1. K2ZrSe3 (space group C2/c): PBE magnetic moment 0.0 μB per atom
2. Cr2CCl2 (space group P63/mmc): r2SCAN+rVV10 (remark: the magnetic order is undecided) magnetic moment 0.0 μB per atom
3. CdClO3V (space group C2/m, no. 12): r2SCAN+rVV10 magnetic moment 0.0 μB per atom
4. Ni(NH3)2Br2 (space group Imm2): r2SCAN+rVV10 magnetic moment 0.0 μB per atom
5. Na2NiMnF6 (space group P21/c): PBE magnetic moment 0.3 μB per atom
6. C7CsP (space group C2/m, no. 12): r2SCAN+rVV10 magnetic moment 0.0 μB per atom
7. Ni2O12Sr7 (space group R32, no. 155): HSE06 magnetic moment 0.1 μB per atom
8. Mn3GaH (space group P4mm): PBE magnetic moment 0.0 μB per atom